Calculated properties

Task: estimate the MACE-MPA-0 (machine-learned potential) result for chalcopyrite GeMgP2.
Answer: minimum optical phonon frequency ω_min at the Γ point (imaginary modes negative) 105.0 cm-1

Task: estimate the PET-OMAD-S (machine-learned potential) result for GaAlAsBi (Pmc21).
Answer: minimum optical phonon frequency ω_min at the Γ point (imaginary modes negative) 34.56 cm-1, isotropic average of the lattice thermal conductivity tensor at 300 K 6.823 W m⁻¹ K⁻¹ and Tr(κL)/3 at 300 K with zero isotopic mass variance 6.849 W m⁻¹ K⁻¹

Task: estimate the r2SCAN meta-GGA result for NbO10P2Sb (P4mm, #99).
Answer: direction-averaged optical dielectric constant 3.692, direction-averaged n(0) 1.921 and ne − no 0.016

Q: What does MACE-MPA-0 (machine-learned potential) give for O9PbTi4 (C2, #5)?
A: The minimum optical phonon frequency ω_min at the Γ point (imaginary modes negative) is 15.83 cm-1.

Task: estimate the r2SCAN meta-GGA result for Al4GaPSb4 (R3m, #160) ((0001) biaxial strain, ε = +2%).
Answer: theoretical electronic band gap 0.4 eV

Task: estimate the GGA-PBEsol result for Cs3GaI5K (P1, #1).
Answer: ρ_calc 3.866 g/cc, average distance from each atom to its closest neighbor 3.404 Å, unit-cell parameter a 7.467 Å, unit-cell edge length b 8.821 Å, c 8.911 Å and average nearest-neighbor distance around K (CN = 6) 3.601 Å

Q: What does r2SCAN meta-GGA give for AlMoRu (I4mm, #107)?
A: The unit-cell parameter a is 2.947 Å, the c is 9.796 Å, the ρ_calc is 8.747 g/cc and the average distance from each atom to its closest neighbor is 2.599 Å.

Q: What does r²SCANh give for Al2GaInN4 (Amm2, #38)?
A: The theoretical electronic band gap is 2.8 eV.

Q: What does GGA-PBEsol give for Bi2O2Se (I4/mmm) (+3.6% shear strain between [100] and [001])?
A: The theoretical electronic band gap is 0.5 eV.

Task: estimate the PBEsol+DMFT result for Nb (Fddd).
Answer: largest lasting magnetic moment of any d shell in the paramagnetic regime 0.112 Bohr magnetons, instantaneous d-shell moment (maximum over sites) 1.740 Bohr magnetons and quasiparticle mass renormalization 1.118

Q: What does optB86b-vdW give for MgVPd2 (P4/mmm)?
A: The electronic density of states near the Fermi level (within about 0.2 eV) is 0.752 states/eV per atom.

Q: What does BLYP give for Al2NbRu6Ti3 (C2/m, #12) (remark: doubtful: it includes the strain energy of another functional's geometry)?
A: The enthalpy of formation is -0.7 eV/atom.